| formula | symmetry | case | method | remark | surface energy γ [J/m²] |
|---|---|---|---|---|---|
| (110) MoW2ZrN2 surface | P4mm | 4.3 Å slab | HSE06 | doubtful: it includes the strain energy of another functional's geometry | 1.87 |